Calculated properties

amorphous In-Ga-Zn oxide (In:Ga:Zn = 3:1:2), O atom (of those within 4 Å) whose 1s level changes most at an O vacancy (charge +2) by r2SCAN with a full core hole (remark: such values missed their lab check; a learned potential made the glass; some sites include a lasting rearrangement of the glass) => centre of gravity of the oxygen K-edge X-ray absorption from 528 to 548 eV, with 1 eV broadening and the energy scale set by the measured ZnO peak, largest of 16 site values 538.94 eV, 1-sigma spread of the intensity-weighted mean energy of the O K-edge absorption over 16 sites 0.28 eV, O K-edge XANES onset energy shift with respect to the same atom in the defect-free host, 16-site average -0.02 eV, change in onset energy of an atom's O K-edge absorption on introducing the defect, lowest of 16 sites -0.76 eV, chemical shift of the O K absorption edge onset relative to the same atom with no defect (top of the range over 16 sites) 0.62 eV, standard deviation (1σ) of the O K-edge absorption onset shift over 16 sites 0.41 eV
a-Ta2O5 with a surface OH coverage of 4.7 per nm², reaction O-[C5H13O2Si]* + HfCl4 → O-HfCl3* + [C5H13O2Si]Cl at a full inhibitor layer of trimethoxy(propyl)silane (bound by Si(nPr)(OMe)3 + H* → SiC5H13O2* + CH4O; 1.6 per nm²), surface cell area 1.27 nm², p = 10 Pa by transition-state theory on ωB97M-V//r2SCAN+rVV10 (remark: not checked against measurements; one patch of a glass that a learned potential made; the slab has a lower form; with estimated vibrations) => log10 of the surface reaction rate constant relative to the adsorbed state, k in s⁻¹, T = 250 °C -4.1